Computed values

compound & system & method & remark & core-level W 4f7/2 binding energy (from the Fermi level, calibrated to one measured line) [eV] & core-level W 4f7/2 binding-energy shift (relative to the substrate's own line) [eV] & initial-state part of the W 4f7/2 shift (relative to the substrate's own line) [eV] & final-state (screening) part of the W 4f7/2 shift (relative to the substrate's own line) [eV] \\
\hline
bare W(110) & surface W atom (bonded to 10 W, and to Cl of the adsorbate; level with the adsorbate-free surface's top heavy atom; one of 4 alike) beside intact adsorbed Si2Cl6, coverage 0.88 per nm² & r²SCAN ΔSCF on r²SCAN+rVV10 geometries & its lab check passed, but had no case like this; at best metastable, as a reacted form is lower & 31.20 & -0.19 & -0.01 & -0.18 \\